Nb3Cu2 in I4/mmm
functional: DFT-r2SCAN
remark: doubtful
c-axis unscreened plasma energy: 4.396 eV